Simulation summary

compound & system & method & work function [eV] \\
\hline
Pd$_8$Au$_3$ & (100) slab, about 8 Å thick ({510} on the underlying cubic axes), with Pt for the outermost Pd & DFT-PBEsol & 5.34 \\